Simulation summary

We ran HSE06 on orthorhombic MoW3 [Immm] and found that its volume is 15.7 Å³/atom.